First-principles data

Formula  System  Theory  Remark  Result
one absorbed water molecule (undissociated or split into a hydroxyl pair) in an amorphous oxide with cation ratio In:Ga:Zn = 1:2:1  Fermi level at the conduction band minimum, against water vapour  DD-PBE0  a learned potential made the glass; not checked against measurements, and a related check on crystals missed; without dispersion  standard deviation over sites beside voids of the formation energy (charge 0, as two hydroxyls) 0.29 eV; standard deviation over sites beside voids of the formation energy (charge 0, as a whole molecule) 0.20 eV
pristine (1̄11) facet of monoclinic-phase ZrO₂  ordered monolayer of the thiol C10H5F17S (R-SH → RS* + H*, R = 1H,1H,2H,2H-perfluorodecyl, H* on a surface anion)  rev-vdW-DF2  this kind of calculation missed its lab check; at one density or more, protons moved, so the layer isn't quite the equation's product  packing density with the lowest energy per molecule (out of 2.25 and 3.38) 2.25 molecules/nm²
antipolar orthorhombic (Pbca) Hf0.5Zr0.5O2 with Al on 6.25% of the cation sites and compensating vacancies on 1.56% of the O sites  clamped to the polar phase's (111) plane at 0% biaxial strain, in its own lowest orientation, one quasi-random Hf15Zr15Al2O63 cell  r²SCAN  not checked against measurements  energy relative to the polar Pca21 film 3.3 meV per formula unit
aqueous complex formation ([Ru(H₂O)₆]^2+ + C₂O₄^2- = [Ru(C₂O₄)(H₂O)₄] + 2 H₂O)  ligand, in any protonation state: oxalate  r2SCAN-D4/SMD//B3LYP-D4 with 12 explicit outer waters  the same calculation in ωB97M-V/SMD missed its lab check; the method's mean absolute error on like measurements is 1.9 log units; a structure keeps a stray imaginary mode  log10 of the binding constant at 25 °C 9.1
porous organosilica glass (SiCOH) with Me/Si = 2/3 (simulation cell: Si₂₇C₁₈O₄₅H₅₄)  reaction Si-CH3 + NH3 → Si-NH2 + CH4 of one molecule with one Si-CH3 bond, attack at the Si of one SiO3C1 unit, 1.83 Å bond taken as typical, leaving C attached to 3 H and 1 Si at 110°, 110° and 112° to this bond  PBE0-D3(BJ) on r2SCAN+rVV10 geometries  not checked against measurements; the glass is a bond-switching model  energy of the molecule beside the bond before it reacts (relative to the free gas and the empty glass) -0.34 eV
bare Mo(110)  ordered monolayer of the carboxylic acid C13H10O2 (R-COOH → RCOO* + ½ H2, R = biphenyl-4-yl), 3.58 molecules per nm², 1 per cell  rev-vdW-DF2  this kind of calculation missed its lab check; a carboxylate has bent over, and binds through its carbon too  monolayer thickness (from the uncoated surface's top atom to the molecules', not counting H) 8.4 Å
gaseous S2Cl2  name: disulfur dichloride  ωB97M-V//ωB97X-D3(BJ)  -  Cl 3p share of the extra electron's orbital in the relaxed anion 52 %; S 3p share of the extra electron's orbital in the relaxed anion 44 %; root-mean-square radius of the extra electron's orbital in the relaxed anion 2.1 Å
OH-covered a-InGaZnO₄ with 6.9 OH nm⁻²  reaction O-H* + O-Hf(NEtMe)3* → (O)2Hf(NEtMe)2* + HNEtMe (later ligand exchange; following O-H* + Hf(NEtMe)4 → O-Hf(NEtMe)3* + HNEtMe; the grafted Hf is bonded to two O of the surface), surface supercell of 1.16 nm²  transition-state theory on HSE06-D3(BJ)//r2SCAN+rVV10  r2SCAN+rVV10 missed its lab check on barriers; a higher saddle may lie on the way; may be largely strain; one patch of a glass that a learned potential made; the products lie above the transition state  log10 of the rate constant of crossing the barrier in s⁻¹ (from the start of the path, 100 °C) 8.0; log10 of the rate constant of crossing the barrier in s⁻¹ (from the start of the path, 200 °C) 8.9; log10 of the rate constant of crossing the barrier in s⁻¹ (from the start of the path, 300 °C) 9.6; log10 of the rate constant of crossing the barrier in s⁻¹ (from the start of the path, 400 °C) 10.0
N_O in a-Ga₂O₃  at an O site with original Ga–O bond lengths of 1.84, 1.84 and 1.91 Å  HISS  a learned potential made the glass; not checked against measurements, and a related check on crystals missed; one site in one model; may include the glass's own relaxation  transition level below conduction band (+1/-1) 2.52 eV; transition level above valence band (+1/-1) 2.16 eV
Mg-substituted ZnO in the rocksalt structure (Mg cation-site fraction 66.7%)  cell and ions relaxed to zero stress, single Mg₃₂Zn₁₆O₄₈ SQS cell  GGA-PBEsol  the same calculation in r2SCAN+rVV10 missed its lab check  energy relative to the wurtzite phase -80.0 meV per formula unit
gas-phase dissociation AlCpMe2 → AlCpMe + CH3  -  CCSD(T)//ωB97X-D3(BJ)  not checked against measurements  bond dissociation energy at 0 K 3.29 eV
C54 Si₂Ti  diffusion of the Al(Ti)-Va(Ti) complex, path: the lowest for long-range travel within one plane  r²SCAN  not checked against measurements  migration barrier 4.05 eV
tetragonal P42/nmc HfO₂ with Mn substituting 3.12% of the cation sites and charge-compensating vacancies on 1.56% of the O sites  cell and ions relaxed to zero stress, single Hf₃₁MnO₆₃ SQS cell  HSE06 on r2SCAN+rVV10 geometries  not checked against measurements  theoretical band gap (counting any defect levels) 4.47 eV
gas-phase reaction GeCl4(NH2Me) → GeCl4 + MeNH2  -  CCSD(T)//PBE0-D3(BJ)  not checked against measurements  bond dissociation enthalpy at 298 K 28.1 kJ/mol
otherwise hydrogen-terminated Si(001) 2x1 surface  reaction SiHCl3(g) → SiHCl2* + Cl* (dissociative adsorption; SiHCl2 goes to the P atom and Cl to the Si atom) at the two atoms of one dimer (bare Si and bare P), surface supercell of 2.36 nm²  HSE06-D3(BJ)//r2SCAN+rVV10  not checked against measurements; its electronic state is in doubt  reaction energy (from the separated reactants to the product) -1.00 eV
substrate-free film with 6 layers of cations cut parallel to (100) from a theta-phase Al₂O₃ crystal (C2/m)  indexed with a = 11.8 Å, b = 2.9 Å, c = 5.6 Å, no adsorbates  LDA on r2SCAN+rVV10 geometries  not checked against measurements  surface energy (mean of both faces) 0.91 J/m2; energy relative to the bulk α (corundum, R-3c) phase 282.6 meV per cation; energy of the crystal that it was cut from relative to the bulk α (corundum, R-3c) phase 127.8 meV per cation; magnitude of the difference between its faces' vacuum levels 0.00 eV